DFT results

With r2SCAN, we obtain for Sc at the Σ11 (332)[1-10] symmetric tilt grain boundary in bcc Mo (substituting for Mo 0.7 Å from the boundary plane, one solute atom per 0.93 nm²) (remark: this method missed its lab check) a ΔE$_{seg}$ (bulk Mo substitutional reference, negative = exothermic segregation) of 0.69 eV.